Q: What does r2SCAN+rVV10 give for the etch step (*Ge)2(*SiCl)SiCl + Cl(g) → (*Ge)(*SiCl)SiCl2 + *Ge• (Cl• breaking the Si-Ge back bond, from the Si side; Ge in place of two of the site's Si neighbours) on Cl-terminated Si(100)-(2×1), one Cl per dimer atom (simulation cell with a 1.18 nm² cross-section parallel to the surface) (remark: without the halogen atom's spin-orbit coupling)?
A: The change in zero-point energy on adsorption, before reaction is 0.01 eV.